Calculated properties

Within r²SCAN on HSE06 geometries, the (Ca_Ga + Be_Ga) complex in wurtzite GaN (P6_3mc, No. 186) (charge -1, spin 1/2, about C1 symmetry, nucleus: Ga with 4 N at 1.94 to 1.96 Å, 4.46 Å from the atom with the most spin) (remark: the isotropic part lacks core polarization; in a test radical the isotropic part was over 25% off the all-electron value) is found to have an isotropic hyperfine parameter a(⁶⁹Ga) of 20.5 MHz and an anisotropic part (A∥ − a_iso)/2 of the ⁶⁹Ga hyperfine interaction of 7.92 MHz.
The (N_O + Ca_Ga) complex in β-Ga2O3 (C2/m, No. 12) (charge +3, spin 1/2, on the O site with 3 Ga at a mean 1.91 Å and the Ga site with 6 O at a mean 2.00 Å, about C1 symmetry, nucleus: Ga with 5 O at 1.84 to 2.15 Å, 2.72 Å from the atom with the most spin) was studied in DD-PBE0 on HSE06 geometries (remark: the isotropic part lacks core polarization), where its isotropic hyperfine parameter a(⁶⁹Ga) equals 15.3 MHz and its anisotropic part (A∥ − a_iso)/2 of the ⁶⁹Ga hyperfine interaction equals 1.89 MHz.